{"formula": "Si–N bond cleavage by aqueous HF2⁻ in the silicon nitride cluster model SiF3-NHSi(OH)3", "case": "plus 3 explicit H2O, etchant conc. 1 M, proceeding associatively", "xc": "PBE0-D3(BJ)/SMD//B3LYP-D4", "remark": "this method missed its lab check; the change with temperature is unreliable; ωB97M-V's Si-N barriers are far below those from measured etch rates", "log10 of the Eyring rate constant per bond (s⁻¹) at 80 °C and 1 M etchant": 9.0}
{"formula": "bare W(110) slab", "case": "B atom (in BH3; bonded to 3 H, and to 3 W of the surface) of reacted B2H6 (split into BH3 (on W), BH2 (on W) and H (on W)), surface coverage 0.88 nm⁻²", "xc": "r2SCAN ΔSCF on r2SCAN+rVV10 geometries", "remark": "its lab check passed, but had no case like this; other products may be lower", "B 1s BE (vs. E_F, one-point calibration to experiment) [eV]": 188.86}
{"formula": "wurtzite gallium mononitride", "case": "N self-interstitial, net spin moment: 1 μB for charge +2, 2 μB for charge +1", "xc": "HISS", "remark": "such barriers missed their lab check, and real ones can be far lower", "ΔE_b for e⁻ capture (Marcus), initial charge state +2 [eV]": 1.17, "classical barrier for hole capture at charge state +1 (configuration-coordinate diagram) [eV]": 0.07, "activation barrier for capture of a hole at charge +1, Marcus model [eV]": 0.08}
{"formula": "wurtzite AlN with Gd on 33.3% of the cation sites", "case": "stress-free, one quasi-random Al32Gd16N48 cell, uniform polarization reversal through the layered hexagonal structure", "xc": "LDA", "remark": "the same calculation in r2SCAN+rVV10 missed its lab check; real films switch at far lower fields", "ideal coercive field from the steepest point of the switching energy profile, forward [MV/cm]": 23.4, "ideal coercive field from the steepest point of the switching energy profile, backward [MV/cm]": 25.6}
{"formula": "Nb(110) with a terrace F density of 3.3 per nm²", "case": "etch step *NbOF + *F → NbOF2(g) (the Nb is an adatom, and takes F from the terrace), surface area of 1.23 nm² per cell", "xc": "r2SCAN+rVV10", "remark": "its electronic state is in doubt", "niobium-fluorine distance in the transition-state geometry, for the bond that forms [angstrom]": 2.30, "Nb–F distance at the saddle point, shorter of two bonds broken by the reaction [angstrom]": 2.68, "Nb-F distance at the transition state, a bond that the reaction breaks, longer of two [angstrom]": 3.61, "lower bound on the magnitude of the transition-state imaginary frequency [cm-1]": 53}
{"formula": "Ir growth on Ir(111) by thermal ALD with Ir(C2H4)2Cp–O3–H2 cycles", "case": "doses: 10 Pa for 2 s then 100 Pa for 10 s then 100 Pa for 10 s, with 5 s purges", "xc": "a mean-field microkinetic model on rev-vdW-DF2 (worse than guessing on published processes)", "remark": "this model missed its lab check; the model has no sink for the precursor's carbon, so any that stays limits growth; self-limited growth", "net Ir deposition per ALD cycle at 200 °C [atoms/nm²]": 0.26, "net Ir deposition per ALD cycle at 300 °C [atoms/nm²]": 1.7}
{"formula": "non-crystalline In–Ga–Zn oxide with [In]:[Ga]:[Zn] = 1:1:4", "case": "Zn atom (bonded to 4 O; 2.43 Å from the defect) at interstitial H (charge -1; as H on metal; nearest metals Zn at 1.7 Å, Zn at 1.8 Å, Zn at 2.4 Å, Zn at 2.6 Å and Zn at 2.6 Å)", "xc": "r2SCAN", "remark": "such values missed their lab check; a learned potential made the glass; usually not the lowest form at this charge; the sign means little, as η is near 1", "C_Q(⁶⁷Zn) [MHz]": 15.5, "asymmetry parameter η of the electric field gradient tensor": 0.96}
{"formula": "elementary step SiBr3* + * → SiBr2* + Br* on C54-TiSi2(111) with Si termination", "xc": "r2SCAN+rVV10//rev-vdW-DF2", "remark": "not checked against measurements", "ΔE_rxn (species adsorbed separately) [eV]": -0.07}
{"formula": "reaction (Cp)* → cyclo[CCHCHCHCH]* + H* on Si-terminated CoSi2(111) precovered with 16.1 Si per nm²", "case": "in-plane cell area 1.12 nm²", "xc": "r2SCAN+rVV10//rev-vdW-DF2", "remark": "the same calculation in rev-vdW-DF2 missed its lab check on clean surfaces' barriers; the barrier may be too high, as the path starts above the reactants' lowest state", "intrinsic activation energy of the surface step, from the adsorbed reactant [eV]": 1.64, "activation energy of the reverse reaction from the separately adsorbed products [eV]": 1.27, "change in transition-state energy from the clean surface, with both energies relative to the gas [eV]": 0.41}
{"formula": "corundum (aluminum(III) oxide)", "case": "complex formed by N on the O site and a H interstitial, charge-state-specific ground-state geometry", "xc": "DD-r2SCAN", "remark": "not checked against measurements", "V_rel (q = 0) [Å³]": 3.5, "formation energy sensitivity to equibiaxial tensile strain in the (001) plane for the defect with charge 0, ∂E_form/∂ε [meV/%]": -71, "lowest slope of formation energy vs. tensile strain among defect orientations, uniaxial stress along [100], charge 0 [meV/%]": -37, "highest slope of formation energy vs. tensile strain among defect orientations, uniaxial stress along [100], charge 0 [meV/%]": -18}
{"formula": "LaIr3Ge2 (lanthanum iridium germanide)", "sg": "P6/mmm", "case": "r2SCAN-relaxed structure", "xc": "LAK", "mean Fermi velocity v_F [×10⁵ m/s]": 8.74}
{"formula": "amorphous InGaZnO4 of low density (4.75 g/cm³)", "case": "In atom (neighbours O at 2.16, 2.20, 2.34, 2.44 and 2.47 Å; nearest metal Ga at 3.06 Å; 2.06 Å from the defect) with the most spin in its sphere at an O vacancy (charge +1; the missing O was bonded to 1 In and 3 Zn; nearest metals In at 2.1 Å, Zn at 2.1 Å, Zn at 2.4 Å, Zn at 3.0 Å and Zn at 3.1 Å)", "xc": "LAK on r2SCAN geometries", "remark": "not checked against measurements; a learned potential made the glass; it may ionize in a larger cell; the isotropic part lacks core polarization; this form is never the stable one in HSE06", "A_iso(¹¹⁵In) [MHz]": 4876, "¹¹⁵In hyperfine interaction along the principal axis of weakest coupling [MHz]": 4819, "¹¹⁵In hyperfine interaction along the principal axis of second-strongest coupling [MHz]": 4821, "principal value of A(¹¹⁵In) with the largest magnitude [MHz]": 4989}